According to HSE06+D3, K13Cu15Te14 [P1] has an atomic volume of 26.2 Å^3/atom.